Calculated properties

We ran HSE06 on the (210) surface of rock-salt BaO (space group Fm-3m) (ending in BaO over BaO, from the bulk band edges) and found that its ionization energy is 3.71 eV. Measurements on BaO (Fm-3m) find an ionisation energy of 5 eV (photoemission threshold). We ran r²SCAN on a V$_\text{Ca}^{0}$ center in NZP-type CaZr$_{4}$(PO$_{4}$)$_{6}$ (in the calcium-rich limit) and found that its formation energy without structural relaxation is 11.41 eV and its change in total magnetization is 2 μ_B.